Computed values

amorphous InGaZnO4 (cooled at 270 K/ps), O atom (bonded to 2 In and 2 Zn; 2.74 Å from the defect) at an O vacancy holding two H (charge +2; as one H on metal and a hydroxyl; the missing O was bonded to 2 Ga and 1 Zn; nearest metals Ga at 1.8 Å, Zn at 1.9 Å, Ga at 2.4 Å, In at 2.8 Å and Zn at 3.6 Å) / LAK on r2SCAN geometries (remark: such values missed their lab check; a learned potential made the glass; includes a lasting rearrangement of the glass) / ¹⁷O QCC (C_Q): -2.33 MHz